Simulation summary

compound & symmetry & theory & formation enthalpy [eV per atom] \\
\hline
CuSnF₇ & I4mm, no. 107 & r2SCAN & -2.1 \\
Hf4V2O11 & C2/m & PBE & -3.0 \\